Simulation summary

r²SCAN+rVV10 run on a shorted capacitor of polar (Pca21) Hf0.5Zr0.5O2 (001) between W(110) electrodes, 8 cation planes thick, ordered alloy, bcc W strained to fit the film, abrupt single-domain model, polarization counted from cubic fluorite, with Ti in place of the metal of the electrode's first plane at its top interface, polarized away from the top interface, at the interface that the polarization points toward (remark: not checked against measurements) finished: interfacial separation (outermost film cations to first electrode plane) = 2.54 Å, buckling of the first electrode layer = 0.34 Å, areal Bader charge density of the nearer half of the electrode = -0.25 e/nm², mean QTAIM charge of the outermost O atoms in the film = -1.26 e, Δz_max of the film's O beyond its outermost cations = 0.87 Å
TASK run on a Si vacancy near the interface of SiO2 on the polar faces of 4H-SiC (model 4), 1.3 Å into the 4H-SiC from interface 2, the C face, (000-1), of 4H-SiC against SiO2, at a site bonded to 4 C (remark: one site in one model; a metastable level in HSE06; the defect moves or rebonds away from this site; includes a wider rearrangement of the stack; its rebonding leaves an atom further out short of a bond; the same calculation in HSE06 missed its lab check) finished: 0/-1 CTL referenced to the 4H-SiC VBM = 2.30 eV
RPBE//r²SCAN+rVV10 run on NiCl2(10-14) with one added NiCl2 unit, reaction Ni* + 2 Cl* + 2 PEt3(g) → NiCl2(PEt3)2(g) at the added Ni atom (originally bonded to 4 Cl), surface area of 1.44 nm² per cell (remark: not checked against measurements; another spin state is close in energy; its electronic state is in doubt) finished: overall energy of reaction per atom etched = -2.09 eV
HSE06 run on wurtzite AlN (P63mc), Li on Al's site next to Zn on Al's site, in its lowest form at each charge (remark: not checked against measurements) finished: Ω_rel for q = -1 with E_F at the valence-band maximum = 8.2 Å^3, relaxation volume in charge state -1 with the Fermi level at the conduction band minimum = 1.2 Å^3, strain derivative of the defect formation energy, dE_f/dε, for biaxial tension in the (001) plane, q = -1, E_F at the VBM = -300 meV/%, lowest slope of formation energy vs. tensile strain among defect orientations, uniaxial stress along [100], charge -1, Fermi level at the valence band maximum = -126 meV/%, max. dE_f/dε over orientations (uniaxial stress ∥ [100], tensile ε > 0, q = -1, E_F = E_VBM) = -97 meV/%
r²SCAN+rVV10 run on silicon (100)-(2×1) with a single hydrogen on each dimer atom, etch step (*Si)2(*SiH)Si(OH) + OH(g) → Si-O-Si, with the radical bridging the two atoms whose bond has parted (OH• breaking the Si-Si back bond), surface area of 1.18 nm² per cell finished: d_Si-O (new bond, product) = 1.79 Å
rev-vdW-DF2 run on reaction Mo(CH2CHCH2)Cp(CO)2* → Mo(CH2CHCH)Cp(CO)2* + H* on Mo(110) precovered with 9.1 NH per nm², in-plane cell area 1.75 nm² (remark: this method missed its lab check on clean surfaces' barriers; the layer has a lower arrangement that the search missed; the layer rearranges into a higher form than its reference, and a lower one may exist; it binds differently on the clean surface) finished: transition-state destabilisation relative to the clean surface, both energies referenced to the gas (positive = less stable) = 2.34 eV
r2SCAN run on Cu (Fm-3m, #225), Mn-S pair (Mn on Cu's site and S on Cu's site), separated by 2.50 Å, their lattice sites by 2.53 Å, 4 host atoms adjacent to both, 108-site supercell finished: shortest S-Cu interatomic distance = 2.56 Å, displacement of S from the ideal lattice site = 0.00 Å
RPBE on r²SCAN geometries run on CTa2 (P-3m1, #164), In diffusing by the vacancy mechanism, occupying the Ta lattice site, associated with a missing Ta atom (remark: not checked against measurements) finished: solute–vacancy binding energy (positive = attractive) = 1.05 eV
r²SCAN on r²SCAN+rVV10 geometries run on hydroxylated anatase TiO2(001), with 4.7 terminal OH per nm², C atom (bonded to H, C and N; one of 2 alike) of intact adsorbed 1,3-dimethylimidazol-2-ylidene, coverage 0.78 per nm² (remark: the real surface's full reconstruction is left out; at best metastable, as a reacted form is lower) finished: ground-state Bader charge of C = 0.40 e, final-state Bader charge of C, including the core-hole charge = -0.77 e, Bader electrons gained by the adsorbate upon core-hole creation (overestimates the charge transfer) = 0.16
r²SCAN+rVV10 run on adsorbate-free Ag (111) facet, surface Ag atom (bonded to 2 H and 9 Ag; 0.1 Å above the adsorbate-free surface's top heavy atom) beside the adsorbed product of the step H2 → H* + H* (H2 dissociates at a bond to H), surface concentration Γ = 0.87 nm⁻² (remark: the product may have lower forms) finished: Ag–H bond length = 1.91 Å, smallest bond length d(Ag–Ag) = 2.89 Å, upper end of the Ag–Ag bond-length range = 2.99 Å
PBEsol on r²SCAN geometries run on CW2 (P-31m, #162), Ge_C center, most stable of the symmetry-inequivalent sites (remark: not checked against measurements) finished: solution energy of Ge relative to bulk Ge and diamond = 4.75 eV
ωB97M-V/SMD//B3LYP-D4 run on Ge–H oxidation in Ge(GeH3)(SiH3)2–H (SiGe model cluster) by HO2⁻(aq), 3 additional explicit water molecules, 1 M etchant, single-step oxidation (remark: this method missed its lab check; probably too high, as this functional overestimates saddles with a long O-O bond) finished: relative free energy of the TS (Ge-H and O-O cleavage with Ge-O and H-O formation, separated reactants = 0, 25 °C) = 130.2 kJ mol⁻¹
rev-vdW-DF2 with spin-orbit coupling run on a bilayer of GaSe-type Ga2SSe (Se-Ga-Ga-S from the bottom) on PtSe2 in AbC BccB stacking, sites lettered from the bottom, anions in capitals, strained to a common lattice (remark: not checked against measurements) finished: VBM energy at 0.24 of the way from Γ to K, with the vacuum level above the slab set to zero = -5.717 eV, layer 1 contribution to the VBM (layers counted from the bottom) = 72 %, layer 2 contribution to the VBM (layers counted from the bottom) = 28 %, conduction band minimum (CBM) relative to the top-side vacuum level, at 0.44 of the way from Γ to M = -4.643 eV, contribution of layer 1 from the bottom to the conduction band minimum = 94 %, contribution of layer 2 from the bottom to the conduction band minimum = 6 %
RPBE-D3//r²SCAN+rVV10 run on InMe3 adsorbed on β-Si3N4(0001) with 6.0 Cl and 6.0 NH per nm², not dissociated, surface concentration 0.67E14 cm-2 (remark: not checked against measurements; at best metastable, as a reacted form is lower in r2SCAN+rVV10) finished: binding energy to the surface (negative if bound) = -0.44 eV
rev-vdW-DF2 run on cluster of 5 cobalt atoms on a bare (10-10)-oriented wurtzite ZnO substrate, minimum-energy configuration found, non-reacted with the surface (remark: the same calculation in r2SCAN+rVV10 missed its lab check; rests on an intact structure that is metastable against reacting with the surface) finished: cluster binding energy per atom vs. separated adatoms on the surface (positive = bound) = 0.92 eV, E_detach (one atom to an isolated adatom) = 1.44 eV, excess energy per atom relative to the bulk metal = 1.67 eV, average binding energy per atom of the supported cluster, free-atom reference (positive = bound) = 3.50 eV, energy to split into supported clusters of 3 and 2 atoms = 1.32 eV
optB86b-vdW on r²SCAN geometries run on NV (P-6m2, #187), Mo diffusing by the vacancy mechanism, substitutional on the V site, paired with a V vacancy, chemical potentials limited by the elemental phases or spontaneous vacancy formation, competing compounds neglected (remark: the same calculation in r2SCAN missed its lab check; diffusion in real samples may be far faster) finished: activation energy of diffusion with equilibrium vacancies, V-rich = 7.30 eV, activation energy of diffusion with equilibrium vacancies, N-rich = 4.56 eV
r2SCAN run on InN (P63mc) with Sn on 1.39% of the In sites (4.5×10²⁰ cm⁻³), periodic array of neutral dopants, at the undoped r2SCAN lattice (remark: not checked against measurements) finished: spin–orbit coupling (SOC) contribution to the Fermi level position above the conduction band bottom for rigid-band filling of the pure host to the same electron density = -0.003 eV
optB88-vdW//rev-vdW-DF2 run on reaction AlH(CH3)2* → AlH(CH3)* + CH3* on Al-terminated RuAl(100) precovered with 1.9 dmbd per nm², 1.61 nm² cell, dmbd: 2,3-dimethylbutadiene (remark: this method puts whole depositions too far uphill; the program warned about an electronic state) finished: reaction energy with each species adsorbed separately = 0.01 eV
r²SCAN ΔSCF on HSE06 geometries run on amorphous SiO2 on amorphous InGaZnO4, O atom (bonded to 1 Si at 1.59 Å and 1 Zn at 1.88 Å with an angle of 134°; 1.7 Å from the defect's centre; 0.7 Å into the amorphous InGaZnO4 from the interface) at interstitial H (charge +1; 2.5 Å into the amorphous InGaZnO4 from the interface) in a stack (remark: atoms' shifts narrowly missed their lab check; one small model of the interface) finished: O 1s core-level shift with respect to the mean binding energy in the interior of a-InGaZnO4 without the defect = 0.57 eV
DD-PBE0 on HSE06 geometries run on alpha-Al2O3, Ga_Al–V_O complex, charge -1, spin 1/2, about C1 symmetry, nucleus: O with 3 Al at 1.75 to 1.85 Å, 2.56 Å from the atom with the most spin finished: isotropic hyperfine parameter a for ¹⁷O = -101 MHz, ¹⁷O dipolar hyperfine coupling T (A∥ = a_iso + 2T) = -11.3 MHz, eQV_zz/h at the ¹⁷O nucleus = 3.12 MHz, N↑ − N↓ in the atom's Voronoi cell = 0.081 electrons
r²SCAN+rVV10 run on BSG (Si30B8O72, B:Si = 4:15), reaction B-O + HCl → B-Cl + H-O of one molecule with one B-O bond, transition-state structure at a typical bond of length 1.36 Å, where the B under attack has 3 O neighbors and the departing O has 1 B and 1 Si, at 149° to the bond (remark: the glass is a bond-switching model; the attacked bond doesn't fully break) finished: q_Bader(attacked B) = 2.37 e, net atomic charge of the leaving O from Bader analysis = -1.55 e, Bader charge of the molecule-derived Cl = -0.62 e, Bader charge of the transferred hydrogen = 0.62 e
B3LYP-D4/C-PCM with no outer waters run on [Co(C2H8N2)(OH)(H2O)3]²⁺ dissolved in water, octahedral, singlet, ligand bound by 2 amine N; ligand, in any protonation state: ethylenediamine finished: highest ν_harm = 3800 1/cm
rev-vdW-DF2 run on atomic F adsorbed on Si-terminated PtSi(011) (axes b < a < c) precovered with 10.1 Si per nm², in-plane cell area 1.58 nm² finished: total net Bader charge summed over the adsorbate atoms = -0.86 e, change in surface work function after adsorption = 0.22 eV, ω_max of the adsorbate (harmonic) = 611 1/cm
HSE06 run on GaInO4Zn (P2/m, #10), Zn_Ga–V_Ga complex, cation-ordered structure, total magnetic moment 1 μB for q = -1 and 0 μB for q = -2 (remark: one charge is never the lowest (negative U); the spin is unsure; the pair isn't bound at some charges; one vibration describes it poorly; such values missed their lab check) finished: dimensionless Huang–Rhys coupling constant S for the defect relaxing in charge state -1 from its charge -2 geometry = 72, ħω_eff, charge state q = -1, along the -1/-2 configuration coordinate = 18 meV, dimensionless Huang–Rhys coupling constant S for the defect relaxing in charge state -2 from its charge -1 geometry = 75, ħω_eff, charge state q = -2, along the -1/-2 configuration coordinate = 19 meV, FWHM at 0 K of the luminescence from hole capture by a centre of charge -2 = 0.40 eV